First-principles data

DFT (LDA) predicts that polar orthorhombic (Pca21) HfO$_2$ with Ca on 3.12% of the cation sites and compensating vacancies on 1.56% of the O sites (clamped to the polar phase's (001) plane at +1% biaxial strain, in its own lowest orientation, one quasi-random Hf31CaO63 cell) (remark: not checked against measurements) has an energy difference from the polar Pca2_1 film, E − E$_{film}$(Pca2_1) of -5.6 meV per formula unit. DFT-PBEsol gives magnesium-doped tetragonal ZrO$_2$ (space group P42/nmc) with Mg on 3.12% of its cation sites and compensating vacancies on 1.56% of its O sites (clamped to the polar phase's (001) plane at -2% biaxial strain, in its own lowest orientation, one quasi-random Zr31MgO63 cell) (remark: the same calculation in r2SCAN+rVV10 missed its lab check) an energy difference from the polar Pca2_1 film, E − E$_{film}$(Pca2_1) of 4.7 meV per formula unit. HSE06 on r2SCAN+rVV10 geometries predicts that Ti-doped tetragonal Hf$_{0.5}$Zr$_{0.5}$O$_2$ (P42/nmc) with 6.25% of the cation sites substituted (clamped to the polar phase's (111) plane at +3% biaxial strain, in its own lowest orientation, one quasi-random Hf15Zr15Ti2O64 cell) (remark: the same calculation in r2SCAN+rVV10 missed its lab check; the tetragonal cell is distorted, and is tetragonal only on average) has an energy difference from the polar Pca2_1 film, E − E$_{film}$(Pca2_1) of -2.8 meV per formula unit. HSE06 on r2SCAN+rVV10 geometries predicts that titanium-doped HfO$_2$, antipolar orthorhombic phase (Pbca), dopant concentration 6.25% of cation sites (clamped to the polar phase's (111) plane at +3% biaxial strain, in its own lowest orientation, one quasi-random Hf30Ti2O64 cell) (remark: not checked against measurements) has an energy difference from the polar Pca2_1 film, E − E$_{film}$(Pca2_1) of 28.1 meV per formula unit.